{"formula": "monoclinic hafnium dioxide", "sg": "P2_1/c, no. 14", "case": "complex formed by hydrogen in an interstitial position and a hafnium vacancy, charge -1, atom: O with 1 O at 1.48 Å and 2 Hf at 2.14 to 2.15 Å, 2.1 Å from the defect", "xc": "DFT-r2SCAN", "QTAIM atomic charge of O in the ground state [e]": -0.73, "Δq_Bader(O) relative to the pristine bulk [e]": 0.56}
{"formula": "α-cristobalite SiO2(101) with 4.9 single silanols per nm²", "case": "surface O atom (bonded to H and Si, and to Hf of the adsorbate; 0.1 Å above the adsorbate-free surface's top heavy atom) beside the adsorbed product of the step O-Hf(NEt2)3* + H → O-Hf(NEt2)2(NEtCHMe)* + H2 (earlier: Hf(NEt2)4 binds at O-H and loses NEt2 as HNEt2), coverage 0.61 per nm²", "xc": "r2SCAN on r2SCAN+rVV10 geometries", "remark": "the product may have lower forms", "atoms-in-molecules (AIM) charge on O in the ground state [e]": -1.48, "final-state Bader charge of O, including the core-hole charge [e]": -0.90}
{"formula": "Al2O3(0001) (α phase, clean surface)", "case": "surface O atom (bonded to 5 Al; 4.4 Å below the adsorbate-free surface's top heavy atom; one of 3 alike) beside reacted SiH2I2 (split into SiH (on O), H (on Al) and 2 × I (on Al)), areal coverage of 0.73 per square nanometer", "xc": "r2SCAN on r2SCAN+rVV10 geometries", "remark": "other products may be lower", "atoms-in-molecules (AIM) charge on O in the ground state [e]": -1.71, "final-state Bader charge of O, including the core-hole charge [e]": -1.00}
{"formula": "monoclinic gallia", "case": "substitutional sulfur impurity at the oxygen site, O site (3 × Ga, 1.84–1.94 Å), q = 0", "xc": "DFT-r2SCAN", "avg. Bader charge (2 O sites, 3.2 Å from defect center) [e]": -1.29}
{"formula": "HfZrO4 (hafnium zirconate)", "sg": "Pc, no. 7", "case": "complex formed by hydrogen in an interstitial position and a substitutional carbon impurity at the oxygen site, polar orthorhombic phase, alternating Hf/Zr (001) layers, charge state -1, O site coordinated by 2 Hf (2.12–2.24 Å) and 2 Zr (2.15–2.26 Å)", "xc": "DFT-r2SCAN", "avg. Bader charge (2 O sites, 3.0 Å from defect center) [e]": -1.33, "net Bader charge of one oxygen atom located 3.1 Å from the centre of the defect [e]": -1.34, "net Bader charge of one oxygen atom located 3.2 Å from the centre of the defect [e]": -1.35, "net Bader charge of one zirconium atom located 3.5 Å from the centre of the defect [e]": 2.65, "net Bader charge of one oxygen atom located 3.6 Å from the centre of the defect [e]": -1.33, "net Bader charge of one oxygen atom located 4.8 Å from the centre of the defect [e]": -1.33}
{"formula": "hydroxylated m-ZrO2(-111) slab with 4.5 bridge-bonded OH per nm² of surface", "case": "surface O atom (bonded to 3 Zr, and to C of the adsorbate; 0.9 Å below the adsorbate-free surface's top heavy atom) beside intact adsorbed HCOOH, areal coverage of 0.75 per square nanometer", "xc": "r2SCAN on r2SCAN+rVV10 geometries", "remark": "at best metastable, as a reacted form is lower; a bond of the surface opens", "atoms-in-molecules (AIM) charge on O in the ground state [e]": -1.28, "final-state Bader charge of O, including the core-hole charge [e]": -0.77}